[r²SCAN+rVV10] bare (0001) face of ruthenium, reaction HfCl4 → HfCl3* + Cl* at a full inhibitor layer of aniline (bound by aniline → C6H6N* + ½ H2; 1.9 per nm²), A = 1.57 nm² per cell: transition-state Hf–Cl distance (reacting atoms) = 3.03 Å, transition-state Hf–Ru distance (reacting atoms) = 3.76 Å, transition-state Cl–Ru distance (reacting atoms) = 2.60 Å